Simulation summary

[r²SCAN] Sc5Pd2Au (I4/mcm, #140), neutral Pd-on-Sc antisite (12-fold site), 32-atom simulation cell: average nearest-neighbor outward relaxation at the defect site = -0.070 Å, largest displacement magnitude among host-lattice atoms = 0.377 Å
[r2SCAN+rVV10] Mg3Cd2ZnTe6 (P-4m2, #115), neutral vacant Cd site, vs. pure elements, 48 atoms/cell (remark: doubtful): ΔE_f = 3.09 eV
[HSEsol] YCoC (P42/mmc, #131), N incorporated on the C sublattice, 1-in-8 replacement: average DOS within approximately ±0.4 eV of the Fermi level = 0.179 states/eV per atom, spin polarisation near the Fermi level = -3.34 %, highest spin moment of any atom = 1.940 Bohr magnetons
[LDA+U] MnNiF6 (R-3), (11-20) surface, 9.9 Å film: net magnetization = 0.62 Bohr magnetons per atom
[BLYP] RbHS (Cmcm), (100) surface, 7.3 Å film: calculated min. direct gap = 2.776 eV
[PBEsol] (100) SrFeB surface (P4/nmm, #129), 7.4-Å-thick slab: WF = 3.09 eV
[PBEsol] YCoGa (P31m, #157), Hg incorporated on the Ga sublattice, 1-in-9 replacement (remark: doubtful: the cells may differ in a second way, such as a distortion that only some of them made, so their differences needn't come from the stated change): substitution energy = 0.73 eV
[LDA] (110) ScAg2Zn surface (P4mm, #99), 9.4-Å-thick slab: WF = 3.82 eV
[r²SCAN] ScHf3C2S2 (P3m1, #156): lattice parameter a = 3.391 Å, c-axis lattice parameter = 12.02 Å, calculated density = 9.275 g/cm^3, mean nearest-neighbour distance = 2.383 Å, minimum nearest-neighbour distance = 2.273 Å
[MS0] CdAl4As2P2S (Pm, #6): directionally averaged hole effective mass (harmonic mean) = 0.405 mₑ, 50th-percentile optical transition energy = 5.441 eV
[r²SCAN] ScO (P63/mmc, #194), F incorporated on the O sublattice, 1-in-18 replacement: substitution energy = 2.06 eV
[PBEsol] (010) SrCa2In2Ge surface (Cmcm, #63), 5.8-Å-thick slab: γ_surf = 0.45 J m-2
[WC] (10-11) Ta2W2Mo surface (R-3m, #166), 11.3-Å-thick slab (remark: doubtful: it includes the strain energy of another functional's geometry): γ_surf = 3.73 J m-2
[Hartree-Fock] RbScTe2 (R3m), S substituting for Te (site 2 of 2), 1 in 14: calculated widest gap in the density of states around E_F = 7.614 eV, calculated energy separation between the highest filled and lowest empty states = 7.614 eV
[r²SCAN] ScCo2In (P4/mmm, #123), neutral vacant Sc site, 32-atom simulation cell: average DOS within approximately ±0.4 eV of the Fermi level = 0.659 states/eV per atom
[HSE06] (001) PtGaS surface (P21, #4), 8.4-Å-thick slab: calculated VBM–CBM gap = 0.00 eV
[r²SCAN] Be2CdSe3 (Fdd2), (010) surface, 17.4 Å film: E_vac − E_CBM = 3.09 eV
[HSE06] (311) Mg2Si surface (Fm-3m, #225), 5.7-Å-thick slab: WF = 4.37 eV
[r2SCAN+rVV10] LiTlSSe (C2), Te substituting for S, 1 in 10: calculated widest gap in the density of states around E_F = 1.190 eV, calculated energy separation between the highest filled and lowest empty states = 1.190 eV
[r2SCAN+rVV10] (100) LaRh2B2N surface (I4/mmm, #139), 9.7-Å-thick slab: γ_surf = 2.28 J m-2
[r2SCAN+SOC] (110) La5PtZn4 surface (P4/mmm, #123), 7.8-Å-thick slab: WF = 3.03 eV
[r2SCAN+SOC] ZrTi3Ta6Si8 (P1) (remark: doubtful: it includes the strain energy of another functional's geometry): ΔH_f = -0.74 eV/atom
[HSE06] RbCuFCl2 (I4/mcm, #140): average DOS within approximately ±0.4 eV of the Fermi level = 0.144 states/eV per atom
[MACE-MPA-0 (machine-learned potential)] Ir2BiO6 (P-31m, #162) (remark: not the ground state): atomic volume = 13.4 Å3/atom